First-principles data

Q: What does r2SCAN+rVV10 give for Lu<sub>2</sub>PSe [P6<sub>3</sub>/mmc, #194]?
A: The a-axis plasma frequency is 4.91 eV, the ħω_p,b is 4.91 eV, the ω<sub>p</sub> (E ∥ c) is 1.43 eV and the ħω_p (largest principal component) is 4.91 eV.

Task: estimate the DFT (r2SCAN) result for intermetallic NaLi<sub>3</sub>Cu<sub>2</sub>Sn<sub>2</sub> [P3m1, #156].
Answer: ΔH<sub>f</sub> -0.19 eV atom⁻¹